{"formula": "Bi12TiO20", "sg": "I23", "xc": "DD-RSH-CAM with spin-orbit coupling", "computed DD-RSH-CAM minimum direct gap minus fundamental gap [eV]": 0.36}
{"formula": "Sm₂(CN₂)₃", "sg": "C2/m", "xc": "DD-RSH-CAM", "remark": "4f levels left out", "computed DD-RSH-CAM minimum direct gap minus fundamental gap [eV]": 0.16}